Calculated properties

| crystal | symmetry | case | method | remark | result |
|---|---|---|---|---|---|
| hafnium orthosilicate (HfSiO₄) | I4₁/amd, no. 141 | Co substituting for Hf, net spin 6 μB at charge +1 and 5 μB at charge 0 | HISS | the same atoms are lower as another defect; the spin is unsure; such values missed their lab check | effective phonon energy ħΩ in charge state +1, along the +1/0 configuration coordinate 31 meV; relaxation energy in charge state 0, from the equilibrium geometry of charge state +1 1.55 eV; Huang–Rhys factor for lattice relaxation after the charge-state change +1 → 0, evaluated in charge state 0 39; effective phonon energy ħΩ in charge state 0, along the +1/0 configuration coordinate 34 meV; emission linewidth at 0 K for electron capture by the +1 charge state 0.59 eV |
| zinc-blende gallium(III) arsenide | F4̄3m, no. 216 | Si–vacancy defect pair (Si_As–v_Ga), net spin 0 μB at charge 0 and 1 μB at charge -1 | DD-r²SCAN | it has rearranged away from the named sites; the same atoms are lower as another defect; one charge is never the lowest (negative U); one vibration describes it poorly; such values missed their lab check | effective phonon energy ħΩ in charge state 0, along the 0/-1 configuration coordinate 21 meV; Huang–Rhys factor for lattice relaxation after the charge-state change 0 → -1, evaluated in charge state -1 36; effective phonon energy ħΩ in charge state -1, along the 0/-1 configuration coordinate 20 meV; emission linewidth at 0 K for electron capture by the 0 charge state 0.10 eV |
| BN | F-43m | Mg on B's site, net spin 2 μB at charge +1 and 1 μB at charge 0 | HSE06 hybrid DFT | such values missed their lab check | effective phonon energy ħΩ in charge state +1, along the +1/0 configuration coordinate 79 meV; relaxation energy in charge state 0, from the equilibrium geometry of charge state +1 0.35 eV; Huang–Rhys factor for lattice relaxation after the charge-state change +1 → 0, evaluated in charge state 0 2.8; effective phonon energy ħΩ in charge state 0, along the +1/0 configuration coordinate 107 meV |
| α-quartz silicon dioxide | P3₂21, no. 154 | Tc substituting for Si, net spin 1 μB at charge +2 and 2 μB at charge +1 | r2SCAN meta-GGA | such values missed their lab check | effective phonon energy ħΩ in charge state +2, along the +2/+1 configuration coordinate 34 meV; relaxation energy in charge state +1, from the equilibrium geometry of charge state +2 1.12 eV; Huang–Rhys factor for lattice relaxation after the charge-state change +2 → +1, evaluated in charge state +1 23; effective phonon energy ħΩ in charge state +1, along the +2/+1 configuration coordinate 39 meV; emission linewidth at 0 K for electron capture by the +2 charge state 0.62 eV |